First-principles data

Hg2GeS4 (I-42m) by r2SCAN+rVV10 => effective mass of electrons 0.20 m_e
C$_{10}$H$_{18}$N$_4$O$_3$ (Cmcm) by r2SCAN+rVV10 => effective mass of electrons 4.80 m_e
C$_{10}$H$_{16}$FeN$_6$O$_2$ (Cc) by r2SCAN+rVV10 => effective mass of electrons 5.40 m_e
K2Sr2NpO6 (C2/m) by DFT-r2SCAN => effective mass of electrons 28.00 m_e
BaAu$_2$O$_2$ (I4$_1$/amd) by DFT-r2SCAN => effective mass of electrons 0.36 m_e
GeSi$_{15}$ (P1) by DFT-r2SCAN => effective mass of electrons 0.27 m_e
AcRe2O8Br (C2/m) by DFT-r2SCAN => effective mass of electrons 1.70 m_e
Rb$_3$HI$_2$ (P$\bar{3}$m1) by r2SCAN+rVV10 => effective mass of electrons 0.44 m_e
palmierite-type Ba$_3$Nb$_2$O$_8$ by DFT-r2SCAN => effective mass of electrons 0.55 m_e
La$_2$MnVO$_6$ (P2$_1$/c) by r2SCAN+U => effective mass of electrons 2.00 m_e
Sr2P2Se6 (P21/c) by r2SCAN+rVV10 => effective mass of electrons 1.30 m_e
AlS (aluminum monosulfide) (Pnnm) by DFT-r2SCAN => effective mass of electrons 1.40 m_e
Rb$_3$InNp$_2$S$_6$ (C2/m) by r2SCAN+rVV10 => effective mass of electrons 0.34 m_e
Rh(O$_2$)F$_4$ (P$\bar{1}$) by r2SCAN+rVV10 => effective mass of electrons 4.80 m_e
Sr2YCu2CoO7 (Fmmm) by r2SCAN+U => effective mass of electrons 1.00 m_e
Tl$_3$B$_3$S$_{10}$ (P$\bar{1}$) by DFT-r2SCAN => effective mass of electrons 0.80 m_e
C$_7$H$_{15}$NaO$_7$Te (P2$_1$) by r2SCAN+rVV10 => effective mass of electrons 2.00 m_e
SrCr$_2$(SeO$_3$)$_4$ (P2/m) by r2SCAN+U => effective mass of electrons 8.60 m_e
C16H12Cl2CoN8 (P-1) by r2SCAN+rVV10 => effective mass of electrons 6.90 m_e
CaFe4O6 (Cmcm) by r2SCAN+U => effective mass of electrons 13.00 m_e
CaMg$_{14}$ZnO$_{16}$ (P4/mmm) by DFT-r2SCAN => effective mass of electrons 0.38 m_e
MnAmSbO$_6$ (P$\bar{3}$1c) by r2SCAN+U => effective mass of electrons 3.10 m_e
Cr$_2$P$_5$O$_{15}$ (P2/c) by r2SCAN+U => effective mass of electrons 9.50 m_e
BeTe (beryllium telluride) (P$\bar{3}$m1) by r2SCAN+rVV10 => effective mass of electrons 0.37 m_e
LiNbO3-type PbZnO3 (R3c) by DFT-r2SCAN => effective mass of electrons 0.19 m_e
AuGaO$_2$ (P6$_3$/mmc) by DFT-r2SCAN => effective mass of electrons 0.41 m_e
BaYAuTe3 (Cmcm) by r2SCAN+rVV10 => effective mass of electrons 0.72 m_e
Cs2RbK2ReO6 (C2/m, #12) by DFT-r2SCAN => effective mass of electrons 1.00 m_e
CsHI (Immm) by r2SCAN+rVV10 => effective mass of electrons 0.82 m_e
RaCdF$_4$ (Cmc2$_1$) by DFT-r2SCAN => effective mass of electrons 0.52 m_e
Li$_2$S·5H$_2$O (Cmcm) by r2SCAN+rVV10 => effective mass of electrons 0.47 m_e
Gd$_2$SiBr$_2$ (P$\bar{3}$m1) by r2SCAN+rVV10 => effective mass of electrons 0.35 m_e